formula  theory  remark  thermodynamic threshold (T = 0 K) [eV]
gas-phase ion-pair formation e⁻ + VEtCl3 → VEtCl2⁺ + Cl⁻ + e⁻  r2SCAN-D4//ωB97X-D3(BJ)  not checked against measurements  7.95